DFT results

Q: What does r²SCAN on r²SCAN+rVV10 geometries give for one H2 molecule in amorphous MgSiO3 (at one cell's bottleneck, in a ring of 2 Mg, 2 Si and 4 O atoms, centred 1.8 Å from the nearest atom of the undisturbed glass, closest contact H to Mg 1.86 Å) (remark: not checked against measurements; a learned potential made the glass; a lower path may be missing)?
A: The bottleneck energy of the easiest permeation path through the glass, relative to the permeant in vacuum is 1.57 eV and the activation energy for diffusion, from the most stable site to the top of the easiest path through the glass is 1.59 eV.